Crystal  Case  Theory  Remark  Thermodynamic transition level ε(0/-1) relative to the 4H-SiC valence band maximum [eV]
interstitial C near the SiO2/4H-SiC interfaces on both polar faces (model 3)  3.6 Å into the 4H-SiC from interface 2, the C face, (000-1), of 4H-SiC against SiO2, bonded to 1 C + 3 Si at charge +2, bonded to 1 C + 3 Si at charge -2  TASK  one site in one model; includes a wider rearrangement of the stack; its depth differs with its charge; the same calculation in HSE06 missed its lab check  1.50